Calculated properties

Calculations on Sc2Ni2Ga (space group Cmmm) with DFT (r2SCAN) yield a CIELAB lightness of 78, an a* of 2, a b* (CIELAB color) of 4 and a chroma in the CIE L*a*b* colour space of 4.

Calculations on C10H13NO2S (space group P-1) with r²SCAN+rVV10 yield an electron effective mass at 10° from [01−1] of 3.2 m₀ and an electron effective mass at 17° from [011] of 3.9 m₀.

With DFT (r2SCAN), we obtain for Li2PdIn (space group F-43m) an average Li Bader charge of 0.85 e, an average Pd Bader charge of -1.39 e and an average In Bader charge of -0.31 e.

With r²SCAN+rVV10, we obtain for C8H10MnN12 (space group P-1) a dE_g/dP of 22.8 meV/GPa, a calculated volume deformation potential of the band gap aV of -0.32 eV, a calculated change in the smallest direct energy gap per unit volumetric strain of 0.58 eV, a logarithmic volume derivative of the magnetic moment of -0.01 and a hydrostatic bulk modulus of 14.3 GPa.